Computed values

When ZnO (P63mc) is measured, the ionisation energy is 7.82 eV (photoemission threshold). The (001) surface of B1 zinc oxide (6.5 Å slab) was studied in HSE06@PBE, where its IP equals 6.5 eV.